According to r2SCAN-D4//PBE0-D3(BJ), the gas-phase reaction AlHF2 → AlHF + F (remark: not checked against measurements) has a bond dissociation enthalpy at 298 K of 643.7 kJ mol⁻¹.